We ran harmonic transition-state theory on r2SCAN+rVV10//rev-vdW-DF2 on the reaction Ru(dmpd)2* + O* → Ru(CH3C(CH)CHC(CH2)CH3)(dmpd)* + OH* on Ru(0001) (dmpd: 2,4-dimethylpentadienyl) (remark: the same calculation in rev-vdW-DF2 missed its lab check on barriers; a lower path, on which other bonds change too, may exist; the barrier may be far too high, as the path may not begin at the reactant's lowest pose) and found that its log10 of the forward rate constant in s⁻¹ (200 °C, per site at unit coverages) is -3.4, its log10 of the forward rate constant in s⁻¹ (300 °C, per site at unit coverages) is -0.5 and its log10 of the forward rate constant in s⁻¹ (400 °C, per site at unit coverages) is 1.6.
When a slab model of the tetragonal ZrO2 (001) surface (P42/nmc, free-standing, 6 cation layers) (Miller indices refer to a 3.6 × 3.6 × 5.2 Å cell, 1 O per 26 Å² cell on each surface replaced by 2 F each) is calculated with one-shot HSE06 on r2SCAN+rVV10 orbitals and geometries (remark: not checked against measurements; the film left that phase as it relaxed, and what it became depends on the search), the excess energy per surface area (mean of both faces, relative to the crystal and free HF and H2O at 0 K) is -0.396 J/m² and the energy relative to the bulk monoclinic (P21/c) phase and free HF and H2O at 0 K is -9.8 meV per cation.
When a suspended 12-cation-layer-thick TiO2 membrane cut parallel to the (110) plane of anatase (I41/amd) (with 1 adsorbed HF per face in a 25 Å² surface unit cell) is calculated with r2SCAN+rVV10 (remark: not checked against measurements), the spacing between cation layers 1 and 2 (counted from the surface, mean of both faces) is 1.188 Å, the spacing between cation layers 2 and 3 (counted from the surface, mean of both faces) is 1.414 Å, the spacing between cation layers 3 and 4 (counted from the surface, mean of both faces) is 1.277 Å, the spacing between cation layers 4 and 5 (counted from the surface, mean of both faces) is 1.378 Å, the spacing between cation layers 5 and 6 (counted from the surface, mean of both faces) is 1.296 Å and the spacing between cation layers 6 and 7 (counted from the surface, mean of both faces) is 1.370 Å.
When oxygen interstitial close to the amorphous ZrO2/amorphous Al2O3 interface (4.4 Å into the amorphous ZrO2 from interface 2, bonded to 2 O + 1 Zr at charge +2, bonded to 3 Zr at charge -2, Fermi level at the VBM of amorphous ZrO2, against O2 molecules) is calculated with r2SCAN (remark: one site in one model; not checked against measurements), the formation energy (charge +2) is 0.44 eV, the formation energy (charge +1) is 0.20 eV, the formation energy (charge 0) is 0.68 eV and the formation energy (charge -1) is 1.78 eV.